Calculated properties

Ti8C5 (space group R-3m, rhombohedral), gallium dopant on a titanium site (3-fold site), 1/16 substitution; PBEsol; electronic DOS in a window of about ±0.4 eV centered on the Fermi energy: 0.476 states/eV per atom
AlNiRh2 (space group P4/mmm, tetragonal), iron dopant on an aluminum site, 1/8 substitution; MVS; electronic DOS in a window of about ±0.4 eV centered on the Fermi energy: 1.030 states/eV per atom; spin polarization near the Fermi level: -50.47 %; net spin magnetic moment per cell: 18.32 μB; largest on-site spin moment: 3.405 μB
Au5YMg4 (space group P4/mmm, tetragonal), zinc dopant on a gold site (site 1 of 3), 1/20 substitution; PBEsol; electronic DOS in a window of about ±0.4 eV centered on the Fermi energy: 0.380 states/eV per atom
SnGe14C (space group P3m1, trigonal), neutral tin vacancy, supercell of 64 atoms; GAM; electronic DOS in a window of about ±0.4 eV centered on the Fermi energy: 0.170 states/eV per atom
Sn2Si5C4Ge3 (space group Cm, monoclinic); HISS; electronic DOS in a window of about ±0.4 eV centered on the Fermi energy: 0.077 states/eV per atom
Cu3SrGe2 (space group P63/mmc, hexagonal), neutral copper vacancy (7-fold site), supercell of 36 atoms; HSE06; electronic DOS in a window of about ±0.4 eV centered on the Fermi energy: 0.332 states/eV per atom
Sn3Cu4Au (space group Pmm2, orthorhombic); r2SCAN+SOC; electronic DOS in a window of about ±0.4 eV centered on the Fermi energy: 0.385 states/eV per atom
γ-Nb4N3 (space group I4/mmm, tetragonal), cerium dopant on a niobium site (4-fold site), 25% Ce-doped; HSE06; electronic DOS in a window of about ±0.4 eV centered on the Fermi energy: 0.540 states/eV per atom
SnGeTe3 (space group P-31m, trigonal); rMS-RPBEl; electronic DOS in a window of about ±0.4 eV centered on the Fermi energy: 0.332 states/eV per atom
BiPdS (space group P213, cubic); r2SCAN+SOC; electronic DOS in a window of about ±0.4 eV centered on the Fermi energy: 0.419 states/eV per atom
Sn2La6Te3S (space group P-1, triclinic), neutral hydrogen at an interstitial site, supercell of 36 atoms; BEEF-vdW; electronic DOS in a window of about ±0.4 eV centered on the Fermi energy: 0.501 states/eV per atom
Al2Ni2PtRu (space group P4mm, tetragonal), neutral ruthenium vacancy, supercell of 24 atoms; r2SCAN+rVV10; electronic DOS in a window of about ±0.4 eV centered on the Fermi energy: 0.734 states/eV per atom
Sc4AsSb3 (space group Cmmm); r²SCAN; electronic DOS in a window of about ±0.4 eV centered on the Fermi energy: 0.163 states/eV per atom
Pd2ScY (space group Fm-3m, cubic), neutral palladium-on-yttrium antisite, supercell of 32 atoms; HSE06; electronic DOS in a window of about ±0.4 eV centered on the Fermi energy: 0.503 states/eV per atom
Al2Ti5C2N (space group R-3m, rhombohedral), hafnium dopant on a titanium site (next to 3 C), 1/20 substitution; AM05; electronic DOS in a window of about ±0.4 eV centered on the Fermi energy: 0.393 states/eV per atom
GaCu3Y2Ge4 (space group P-4m2, tetragonal), neutral germanium-on-copper antisite (4-fold site), supercell of 30 atoms; r²SCAN; electronic DOS in a window of about ±0.4 eV centered on the Fermi energy: 0.300 states/eV per atom